formula  symmetry  system  theory  remark  result
Ti(OiPr)4 adsorbed on hydroxylated rutile SnO2(110), with 4.7 terminal OH and 4.7 bridging OH per nm²  -  coverage 0.58 per nm², reacted: TiC12H29O4 (with H from the surface, on O)  RPBE-D3//r2SCAN+rVV10  not checked against measurements; depends on the slab's thickness; other products may be lower  reactive adsorption energy from the gas (negative if exothermic) -1.47 eV
a shorted capacitor of polar (Pca21) Hf0.5Zr0.5O2 (001) between Ta-ended TaN(111) electrodes  -  8 cation planes thick, ordered alloy, rock-salt TaN strained to fit the film, abrupt single-domain model, polarization counted from cubic fluorite, with 1/2 O added for each outermost cation at its top interface, polarized toward the top interface  HSE06 band edges on the r2SCAN+rVV10 line-up  this method missed its lab check; an electrode reconstructed  conduction-band offset from the electrode Fermi level (P away from the interface) 1.44 eV; electron Schottky barrier height with polarization pointing toward the interface 1.52 eV; hole injection barrier at the electrode from which the polarization points away 4.34 eV; Φp (P pointing toward the interface) 4.27 eV
amorphous In-Ga-Zn-O (In:Ga:Zn = 3:2:1)  -  O atom (bonded to 2 In, 1 Ga and 1 Zn; 3.34 Å from the defect) at an O vacancy (charge +2; the missing O was bonded to 4 In; nearest metals In at 2.3 Å, In at 2.5 Å, In at 2.6 Å, In at 2.9 Å and In at 3.2 Å)  r2SCAN  such values missed their lab check; a learned potential made the glass  oxygen-17 quadrupolar coupling C_Q -2.68 MHz; asymmetry parameter η of the electric field gradient tensor 0.78
Zn/Zr co-substituted wurtzite AlN with cation-site fractions of 16.7% Zn and 16.7% Zr  -  (0001)-oriented film at 0% epitaxial strain, biaxial, one Al32Zn8Zr8N48 special quasirandom structure, uniform switching through the hexagonal layered (h-BN-type) phase  PBEsol  not checked against measurements  transition-state energy for polarization switching, relative to the initial polar state 277.3 meV per formula unit; energy of the switched state referenced to the as-built state, dopants staying on the same sites -7.9 meV per formula unit; spontaneous polarization Ps (half the switched charge along c) 117.8 μC/cm²
4H-SiC  P6_3mc, hexagonal  F–Ga complex (F_C–Ga_Si), 4H polytype, charge +2, on the Si site with 4 C at 1.89 to 1.90 Å and the C site with 4 Si at 1.89 Å, atom: F with 2 Si at 1.88 to 2.06 Å and 1 Ga at 2.36 Å, part of the defect  PBEsol ΔSCF on r2SCAN geometries  such values missed their lab check, which had only other elements  F 1s binding energy minus that of fluorine substituting for carbon in charge state +1 0.50 eV
the gas-phase protolysis MoOCl3 + HN(CH3)2 → MoO(N(CH3)2)Cl2 + HCl  -  -  transition-state theory with Eckart tunneling on ωB97M-V//ωB97X-D3(BJ)  this method missed its lab check on rates; the pair may be trapped as a complex  log10 P_rxn (per collision, T = 100 °C, high-pressure limit) -8.2; log10 P_rxn (per collision, T = 200 °C, high-pressure limit) -7.7; log10 P_rxn (per collision, T = 300 °C, high-pressure limit) -7.3; log10 P_rxn (per collision, T = 400 °C, high-pressure limit) -7.0
amorphous InGaZnO4 with a low mass density of 5.53 g cm⁻³  -  Zn atom (bonded to 4 O; to 5 O without the defect; 3.73 Å from the defect) at an O vacancy with one H 2.5 Å away (charge -1; as H on metal; the missing O was bonded to 4 In; the metals nearest to the vacant site are In at 1.9 Å, In at 2.0 Å, In at 2.5 Å, In at 2.7 Å and Ga at 3.6 Å)  r2SCAN  such values missed their lab check; a learned potential made the glass; metals trap two of the electrons, and in HSE06 such forms are almost never as stable as charge +1; includes a lasting rearrangement of the glass  electric quadrupole interaction constant C_Q(⁶⁷Zn) 12.8 MHz; asymmetry parameter η of the electric field gradient tensor 0.71
hydroxylated wurtzite ZnO(10-10) with 3.0 terminal OH, 3.0 bridging OH and 3.0 H2O per nm²  -  S atom (in C2H5S; bonded to C, and to Zn of the surface; accepting 2 H bonds from O) of reacted EtSH (split into C2H5S (on Zn) and H2O (with OH from the slab, with no bond to the surface)), surface coverage 0.75 nm⁻²  PBEsol ΔSCF on r2SCAN+rVV10 geometries  not checked against measurements; other products may be lower  binding-energy shift ΔEb of the S 2p3/2 photoelectron peak from that of S bound to H and C in gas-phase EtSH -2.92 eV